RbYAl8 in C2/m, no. 12 by DFT (LDA) => shortest distance from Rb to its first shell of neighbours 3.377 Å, longest distance from Rb to its first shell of neighbours 4.350 Å